Calculated properties

1. dissociation of adsorbed Cu(P(CH<sub>3</sub>)<sub>3</sub>) into adsorbed Cu and adsorbed P(CH<sub>3</sub>)<sub>3</sub> on the Al/Cu-terminated (001) surface of η2-CuAl, indexed with b < c < a: rev-vdW-DF2 Cu–P distance in the transition state, breaking bond 3.75 angstrom, absolute value of the transition-state imaginary frequency, frozen slab 60 1/cm, net charge on the adsorbate at the saddle point (Bader partitioning) -0.79 e, ZPE correction to the forward barrier -0.02 eV